Computed values

formula	symmetry	functional	mean atomic volume [Å³ per atom]
BaSrTi2O6	Cm	GGA-PBEsol	12.3
Pb3Hg2S3Se2	R3m	PET-OMat-S (machine-learned potential)	26.0